Simulation summary

BaBi₂O₄ in No. 12 / strained cells' stresses (r²SCAN) / longitudinal modulus, as AMSET was given it 35 GPa